Computed values

When an O atom (of a hydroxyl; neighbours Zn at 2.25 Å (which has 4 O), In at 2.25 Å (4 O), In at 2.40 Å (6 O); H at 0.973 Å; 0.97 Å from the defect) at interstitial H (charge -1; as a hydroxyl; nearest metals Zn at 2.5 Å, Zn at 2.7 Å, In at 2.8 Å, In at 2.8 Å and In at 2.9 Å) in amorphous oxide of In and Zn in the atomic ratio 5:1 is calculated with HSE06 on r2SCAN geometries (remark: such values missed their lab check; a learned potential made the glass; it may ionize in a larger cell; metals trap two of the electrons, and in HSE06 such forms are almost never as stable as charge +1), the C_Q(¹⁷O) is -6.46 MHz and the η_Q is 0.12.
We ran LAK on r2SCAN geometries on an O atom (bonded to 1 In and 3 Zn; 2.79 Å from the defect) at an O vacancy (charge +2; the missing O was bonded to 1 In and 3 Zn; nearest metals Zn at 1.6 Å, Zn at 2.2 Å, Zn at 2.2 Å, In at 3.2 Å and In at 3.3 Å) in amorphous oxide of In and Zn in the atomic ratio 1:2 (remark: such values missed their lab check; a learned potential made the glass; includes a lasting rearrangement of the glass) and found that its C_Q(¹⁷O) is -2.27 MHz.
When an O atom (bonded to 1 In and 3 Ga; 3.26 Å from the defect) at an O vacancy holding two H (charge +2; as one H on metal and a hydroxyl; the missing O was bonded to 2 Ga and 1 Zn; nearest metals Ga at 1.7 Å, Zn at 2.1 Å, Ga at 2.9 Å, Ga at 3.1 Å and Zn at 3.3 Å) in amorphous 1:2:1 indium-gallium-zinc oxide is calculated with r²SCAN (remark: such values missed their lab check; a learned potential made the glass; includes a lasting rearrangement of the glass), the C_Q(¹⁷O) is 3.55 MHz and the η_Q is 0.38.
When an O atom (bonded to 3 Ga at 1.86 to 1.87 Å) in amorphous oxide of Ga and Zn in the atomic ratio 2:1 (pristine, quenched model 3) is calculated with HSE06 on r2SCAN geometries (remark: such values missed their lab check; a learned potential made the glass), the C_Q(¹⁷O) is 5.19 MHz.
When an O atom (bonded to 3 In and 1 Zn; 3.36 Å from the defect) at interstitial H (charge -1; as a hydroxyl; nearest metals Zn at 2.6 Å, In at 2.9 Å, In at 2.9 Å, Ga at 3.0 Å and In at 3.1 Å) in amorphous 3:1:1 indium-gallium-zinc oxide is calculated with r²SCAN (remark: such values missed their lab check; a learned potential made the glass; it may ionize in a larger cell; metals trap two of the electrons, and in HSE06 such forms are almost never as stable as charge +1), the C_Q(¹⁷O) is -1.94 MHz and the η_Q is 0.11.
When an O atom (bonded to 2 Ga and 1 Zn at 1.83 to 1.92 Å) in amorphous Ga-Zn oxide (Ga:Zn = 1:2) (defect-free, quenched sample 3) is calculated with r²SCAN (remark: such values missed their lab check; a learned potential made the glass), the C_Q(¹⁷O) is 4.24 MHz and the η_Q is 0.55.
When an O atom (bonded to 2 In and 2 Ga; to 2 In and 1 Ga without the defect; 2.57 Å from the defect) at an O vacancy holding one H (charge -1; as H on metal; the missing O was bonded to 2 In and 2 Ga; nearest metals In at 1.6 Å, In at 2.0 Å, Ga at 2.2 Å, Ga at 3.0 Å and Ga at 3.3 Å) in amorphous In-Ga oxide (In:Ga = 2:1) is calculated with r²SCAN (remark: such values missed their lab check; a learned potential made the glass; it may ionize in a larger cell; metals trap two of the electrons, and in HSE06 such forms are almost never as stable as charge +1; includes a lasting rearrangement of the glass), the C_Q(¹⁷O) is 2.76 MHz and the η_Q is 0.36.
When an O atom (bonded to 2 Ga and 1 Zn; 3.19 Å from the defect) at an O vacancy holding one H (charge -1; as H on metal; the missing O was bonded to 2 Ga and 1 Zn; nearest metals Ga at 1.9 Å, Zn at 2.1 Å, Ga at 2.6 Å, Zn at 3.0 Å and Zn at 3.1 Å) in amorphous Ga-Zn oxide (Ga:Zn = 1:1) is calculated with LAK on r2SCAN geometries (remark: such values missed their lab check; a learned potential made the glass; metals trap two of the electrons), the C_Q(¹⁷O) is 4.46 MHz.
We ran r²SCAN on an O atom (neighbours Ga at 1.90 Å (which has 4 O), Ga at 1.95 Å (4 O), Ga at 2.16 Å (5 O), In at 2.29 Å (6 O); 2.85 Å from the defect) at an O vacancy holding one H (charge -1; as H on metal; the missing O was bonded to 1 In and 2 Ga; nearest metals Ga at 1.5 Å, In at 1.6 Å, Ga at 2.3 Å, Ga at 3.3 Å and In at 3.4 Å) in amorphous oxide of In and Ga in the atomic ratio 1:2 (remark: such values missed their lab check; a learned potential made the glass; metals trap two of the electrons, and in HSE06 such forms are almost never as stable as charge +1) and found that its C_Q(¹⁷O) is -2.85 MHz and its η_Q is 0.34.
We ran LAK on r2SCAN geometries on an O atom (bonded to 2 In, 1 Ga and 1 Zn; 3.75 Å from the defect) at interstitial H (charge -1; as H on metal; nearest metals Zn at 1.7 Å, In at 1.8 Å, Zn at 2.7 Å, Zn at 2.8 Å and Zn at 3.0 Å) in amorphous In-Ga-Zn oxide (In:Ga:Zn = 2:1:3) (remark: such values missed their lab check; a learned potential made the glass; usually not the lowest form at this charge; includes a lasting rearrangement of the glass) and found that its C_Q(¹⁷O) is 3.09 MHz.
We ran LAK on r2SCAN geometries on an O atom (bonded to 4 In; 3.77 Å from the defect) at interstitial H (charge -1; as a hydroxyl; nearest metals Zn at 2.4 Å, In at 2.6 Å, In at 2.7 Å, In at 3.0 Å and In at 3.3 Å) in amorphous 4:1:1 indium-gallium-zinc oxide (remark: such values missed their lab check; a learned potential made the glass; metals trap two of the electrons, and in HSE06 such forms are almost never as stable as charge +1; includes a lasting rearrangement of the glass) and found that its C_Q(¹⁷O) is -0.83 MHz.
When an O atom (bonded to 2 Ga and 1 Zn; 3.93 Å from the defect) at interstitial H (charge -1; as a hydroxyl; nearest metals Ga at 2.5 Å, Zn at 2.6 Å, Ga at 2.7 Å, Zn at 2.8 Å and Ga at 3.0 Å) in amorphous oxide of Ga and Zn in the atomic ratio 5:1 is calculated with LAK on r2SCAN geometries (remark: such values missed their lab check; a learned potential made the glass; metals trap two of the electrons), the C_Q(¹⁷O) is 3.61 MHz.
We ran LAK on r2SCAN geometries on an O atom (bonded to 1 In, 1 Ga and 1 Zn; 3.20 Å from the defect) at an O vacancy (charge +2; the missing O was bonded to 1 Ga and 3 Zn; nearest metals Zn at 2.4 Å, Zn at 2.5 Å, Zn at 2.6 Å, Ga at 2.7 Å and In at 3.1 Å) in amorphous 3:2:1 indium-gallium-zinc oxide (remark: such values missed their lab check; a learned potential made the glass) and found that its C_Q(¹⁷O) is 3.63 MHz.
We ran r²SCAN on an O atom (bonded to 1 In, 1 Ga and 2 Zn at 1.89 to 2.15 Å) in amorphous 2:3:1 indium-gallium-zinc oxide (pristine, quenched model 8) (remark: such values missed their lab check; a learned potential made the glass) and found that its C_Q(¹⁷O) is -2.57 MHz and its η_Q is 0.64.
We ran LAK on r2SCAN geometries on an O atom (bonded to 1 In and 2 Ga; 3.03 Å from the defect) at an O vacancy with one H 2.5 Å away (charge -1; as H on metal; the missing O was bonded to 2 In, 1 Ga and 1 Zn; the metals nearest to the vacant site are In at 1.8 Å, In at 1.9 Å, Ga at 2.3 Å, Zn at 2.5 Å and Zn at 3.7 Å) in amorphous 1:3:2 indium-gallium-zinc oxide (remark: such values missed their lab check; a learned potential made the glass; metals trap two of the electrons, and in HSE06 such forms are almost never as stable as charge +1) and found that its C_Q(¹⁷O) is 5.33 MHz.
When an O atom (of a hydroxyl; neighbours Zn at 2.11 Å (which has 4 O), In at 2.17 Å (5 O), In at 2.34 Å (6 O); H at 0.980 Å; 0.98 Å from the defect) at interstitial H (charge +1; as a hydroxyl; nearest metals Zn at 2.4 Å, In at 2.5 Å, Zn at 2.7 Å, In at 2.8 Å and Ga at 2.8 Å) in amorphous 3:1:2 indium-gallium-zinc oxide is calculated with HSE06 on r2SCAN geometries (remark: such values missed their lab check; a learned potential made the glass), the C_Q(¹⁷O) is -5.52 MHz and the η_Q is 0.73.
When an O atom (bonded to 1 In and 3 Zn; 3.13 Å from the defect) at an O vacancy (charge 0; the missing O was bonded to 1 In and 3 Zn; nearest metals Zn at 1.9 Å, In at 2.2 Å, Zn at 2.3 Å, Zn at 2.3 Å and In at 3.3 Å) in amorphous In-Zn oxide (In:Zn = 2:1) is calculated with LAK on r2SCAN geometries (remark: such values missed their lab check; a learned potential made the glass; includes a lasting rearrangement of the glass), the C_Q(¹⁷O) is 2.71 MHz.
We ran HSE06 on r2SCAN geometries on an O atom (bonded to 4 Zn; 3.74 Å from the defect) (the lower in coupling of 2 such) at an O vacancy (charge 0; the missing O was bonded to 4 Zn; nearest metals Zn at 1.5 Å, Zn at 1.5 Å, Zn at 1.9 Å, Zn at 2.4 Å and Zn at 3.4 Å) in amorphous oxide of Ga and Zn in the atomic ratio 1:5 (remark: such values missed their lab check; a learned potential made the glass) and found that its C_Q(¹⁷O) is -2.56 MHz.
When an O atom (bonded to 4 Zn; to 5 Zn without the defect; 3.40 Å from the defect) at an O vacancy holding one H (charge +1; as H on metal; the missing O was bonded to 4 Zn; nearest metals Zn at 1.9 Å, Zn at 2.0 Å, Zn at 2.1 Å, Zn at 3.1 Å and Zn at 3.1 Å) in amorphous oxide of In and Zn in the atomic ratio 1:5 is calculated with r²SCAN (remark: such values missed their lab check; a learned potential made the glass; the sign means little, as η is near 1), the C_Q(¹⁷O) is -2.75 MHz and the η_Q is 0.95.
We ran LAK on r2SCAN geometries on an O atom (bonded to 1 In and 3 Zn; 2.57 Å from the defect) at interstitial H (charge -1; as H on metal; nearest metals In at 1.8 Å, In at 1.9 Å, Zn at 2.9 Å, Zn at 3.0 Å and Zn at 3.2 Å) in amorphous oxide of In and Zn in the atomic ratio 1:1 (remark: such values missed their lab check; a learned potential made the glass; usually not the lowest form at this charge) and found that its C_Q(¹⁷O) is 2.70 MHz.
When an O atom (neighbours In at 2.03 Å (which has 5 O), In at 2.03 Å (6 O), In at 2.12 Å (5 O); 3.04 Å from the defect) at interstitial H (charge -1; as H on metal; nearest metals In at 1.7 Å, Zn at 2.2 Å, Ga at 3.0 Å, In at 3.1 Å and In at 3.5 Å) in amorphous 10:1:1 indium-gallium-zinc oxide is calculated with LAK on r2SCAN geometries (remark: such values missed their lab check; a learned potential made the glass; usually not the lowest form at this charge; includes a lasting rearrangement of the glass), the C_Q(¹⁷O) is 4.46 MHz and the η_Q is 0.20.
We ran LAK on r2SCAN geometries on an O atom (bonded to 3 Ga; 1.99 Å from the defect) at interstitial H (charge +1; as a hydroxyl; nearest metals Ga at 2.4 Å, Ga at 2.4 Å, Ga at 2.8 Å, Zn at 3.0 Å and Ga at 3.1 Å) in amorphous 1:4:1 indium-gallium-zinc oxide (remark: such values missed their lab check; a learned potential made the glass) and found that its C_Q(¹⁷O) is 3.38 MHz.
We ran r²SCAN on an O atom (bonded to 2 In and 1 Ga; 3.07 Å from the defect) at an O vacancy with one H 3.4 Å away (charge -1; as H on metal; the missing O was bonded to 3 In and 1 Ga; the metals nearest to the vacant site are Ga at 1.5 Å, Zn at 1.9 Å, Ga at 2.2 Å, Zn at 3.2 Å and Ga at 3.3 Å) in amorphous form of InGaZnO4 (remark: such values missed their lab check; a learned potential made the glass; metals trap two of the electrons, and in HSE06 such forms are almost never as stable as charge +1) and found that its C_Q(¹⁷O) is -5.44 MHz and its η_Q is 0.58.
When an O atom (bonded to 3 In and 1 Ga; 3.74 Å from the defect) at interstitial H (charge -1; as H on metal; nearest metals Ga at 1.6 Å, Ga at 2.9 Å, In at 2.9 Å, In at 3.0 Å and Ga at 3.2 Å) in amorphous oxide of In and Ga in the atomic ratio 3:1 is calculated with HSE06 on r2SCAN geometries (remark: such values missed their lab check; a learned potential made the glass; usually not the lowest form at this charge; the sign means little, as η is near 1), the C_Q(¹⁷O) is -1.63 MHz.
We ran HSE06 on r2SCAN geometries on an O atom (bonded to 3 Ga; 2.67 Å from the defect) at an O vacancy (charge +2; the missing O was bonded to 1 In and 2 Ga; nearest metals In at 1.9 Å, Ga at 2.0 Å, Ga at 2.6 Å, Ga at 2.7 Å and In at 3.3 Å) in amorphous oxide of In and Ga in the atomic ratio 1:5 (remark: such values missed their lab check; a learned potential made the glass; includes a lasting rearrangement of the glass) and found that its C_Q(¹⁷O) is 5.83 MHz.
When an O atom (bonded to 3 In and 1 Zn; 3.87 Å from the defect) at interstitial H (charge -1; as a hydroxyl; nearest metals Zn at 2.6 Å, In at 2.6 Å, In at 2.9 Å, In at 2.9 Å and In at 3.0 Å) in amorphous In-Ga-Zn oxide (In:Ga:Zn = 2:1:2) is calculated with HSE06 on r2SCAN geometries (remark: such values missed their lab check; a learned potential made the glass; it may ionize in a larger cell; metals trap two of the electrons, and in HSE06 such forms are almost never as stable as charge +1), the C_Q(¹⁷O) is 4.00 MHz.
When an O atom (bonded to 2 Ga and 2 Zn; 3.46 Å from the defect) at interstitial H (charge +1; as a hydroxyl; nearest metals Ga at 2.4 Å, Zn at 2.6 Å, Zn at 2.6 Å, Ga at 2.8 Å and Zn at 3.1 Å) in amorphous 1:3:6 indium-gallium-zinc oxide is calculated with r²SCAN (remark: such values missed their lab check; a learned potential made the glass), the C_Q(¹⁷O) is 3.33 MHz and the η_Q is 0.59.
When an O atom (bonded to 1 In and 2 Ga; 3.74 Å from the defect) at interstitial H (charge +1; as a hydroxyl; nearest metals In at 2.6 Å, In at 2.6 Å, In at 3.0 Å, In at 3.4 Å and In at 3.4 Å) in amorphous In-Ga oxide (In:Ga = 1:1) is calculated with r²SCAN (remark: such values missed their lab check; a learned potential made the glass), the C_Q(¹⁷O) is 5.08 MHz and the η_Q is 0.20.